First-principles data

compound, symmetry, theory, ħω_ph at 50% of cumulative ρ(77 K) [meV]
Nb3Ga2, P4/mbm, r2SCAN, 16
NbPt₂, Immm, PBEsol + spin-orbit coupling, 15
SrNiSi₃, I4mm, r2SCAN, 18
SmMgPd, P-62m, r2SCAN, 9.4
Ba₂PdCuP₂, P-6m2, r2SCAN, 11
ZrPd₂Si₂, I4/mmm, r2SCAN, 11
insizwaite (PtBi₂), -, r2SCAN, 8.4
ThNiSi, I41md, r2SCAN, 10